## Pm3CeRb4S8 (R-3m, no. 166)
r2SCAN+rVV10 results
electron effective mass in the ab plane: 0.61 m_e
effective electron mass in the c direction: 0.75 m_e

## zirconium fluoride (ZrF4) (I4_1/amd, no. 141)
r2SCAN meta-GGA results
electron effective mass in the ab plane: 8.0 m_e
effective electron mass in the c direction: 9.8 m_e

## MnTl2Br3F (Immm, no. 71)
r2SCAN+U+rVV10 results
me* along a: 0.23 m_e
electron mass parallel to the b-axis: 0.30 m_e

## VNb4MgO12 (P1, no. 1)
r2SCAN+U results
effective electron mass along a direction 2° from [010]: 0.88 m_e
electron eff. mass (2° off the (100) normal): 1.4 m_e
effective electron mass along c*: 16 m_e

## C10H22I2N10NiS2 (P-1)
r2SCAN+rVV10 results
effective electron mass at 9° to the a direction: 40 m_e

## Ag2SrP4O12 (P4/nbm, no. 125)
r2SCAN meta-GGA results
electron effective mass in the ab plane: 0.52 m_e
effective electron mass in the c direction: 0.47 m_e

## C14H24N6O12S2Zn (P-1, no. 2)
r2SCAN+rVV10 results
electron eff. mass (9° off the (100) normal): 8.6 m_e
effective electron mass along a direction 14° from [010]: 11 m_e
effective mass of electrons at an angle of 15° to the normal of the ab plane: 49 m_e

## RhRaNaF6 (P312, no. 149)
r2SCAN meta-GGA results
electron effective mass in the ab plane: 11 m_e
effective electron mass in the c direction: 8.2 m_e